DFT results

Se replacing a dangling-bond N atom whose back-bonds go to two Si and one Ga, near an interface of Si₃N₄ on polar Al₀.₂₅Ga₀.₇₅N (1.3 Å inside a-Si₃N₄, from interface 1, the metal face (0001) of Al₀.₂₅Ga₀.₇₅N against Si₃N₄) was studied in TASK (remark: one site in one model; one charge is only metastable; the glass itself may hold the carrier; the defect moves or rebonds away from this site; the same calculation in HSE06 missed its lab check), where its +2/+1 CTL relative to the Al₀.₂₅Ga₀.₇₅N VBM equals 0.73 eV and its +2/0 CTL relative to the Al₀.₂₅Ga₀.₇₅N VBM equals 0.65 eV. V_Ga near the SiO₂/Al₀.₂₅Ga₀.₇₅N interface on the polar faces of Al₀.₂₅Ga₀.₇₅N (5.8 Å into the Al₀.₂₅Ga₀.₇₅N from interface 1, the metal face, (0001), of Al₀.₂₅Ga₀.₇₅N against SiO₂, site bonded to 4 N) was studied in r2SCAN (remark: one site in one model; the defect moves or rebonds away from this site; not converged with the cell's size; an unsure charge correction; the same calculation in HSE06 missed its lab check), where its +3/+2 CTL relative to the Al₀.₂₅Ga₀.₇₅N VBM equals 0.51 eV.